Computed values

| Formula | Symmetry | Method | Bulk modulus [GPa] |
|---|---|---|---|
| ScAu5 | P-62m | PET-OMAD-S (machine-learned potential) | 146 |
| Zr3HfSiC2 | Cmcm | DFT (r2SCAN) | 172 |
| MoYN3 | Cmcm | DFT (PBEsol) | 154 |
| GaPdCaSr | Amm2 | PET-OMat-S (machine-learned potential) | 30 |